BaTeSe in No. 69
functional: DFT-PBEsol
lattice constant a: 8.787 Å
lattice parameter b: 9.573 Å
unit-cell parameter c: 9.742 Å
mass per unit volume: 5.575 g/cm^3
mean nearest-neighbor separation: 2.879 Å
shortest Te–neighbor distance in the first coordination shell: 2.758 Å